Computed values

HgBrCl (Pnma) by DFT-HSE06 -> theoretical minimum direct band gap 3.49 eV
GaSi6P (I-4) by DFT-HSE06 -> theoretical minimum direct band gap 0.97 eV